Simulation summary

Compound & System & Functional & Remark & Excess specific resistance relative to the clean boundary [fΩ m²] & Specific resistance [fΩ m²] & Average reflection probability R [%] & Area-normalised Landauer conductance, G/A [×10¹⁵ S/m²] \\
\hline
B-decorated (11-24)[1-100] symmetric tilt grain boundary in hcp Ru & interstitial, 3.1 solute atoms per nm² & r²SCAN + Landauer transport & this method missed its lab check on pure metals' clean boundaries; may not be converged & -0.054 & 0.689 & 54.8 & 0.7960 \\